At the HSE06 level, LaCuMgS3 (P21/m, #11) shows a calculated minimum direct energy gap of 1.77 eV and a calculated electronic band gap Eg with SOC included of 1.75 eV.

According to HSE06, C4H14F4N2Si (P21/c) has a calculated bandgap energy of 8.96 eV.